Calculated properties

crystal & space group & functional & remark & ΔH_mix relative to Bi2OS2 (Ibam) and Y2OS2 (Ibam) [meV atom⁻¹] \\
\hline
BiOS2Y & Ima2, No. 46 & DFT-PBEsol & doubtful: the cell and its end members may not have kept one structure & 0.413 \\
YBi3O2S4 & Cm & r2SCAN+D3(BJ) & doubtful: it includes the strain energy of another functional's geometry & 5.487 \\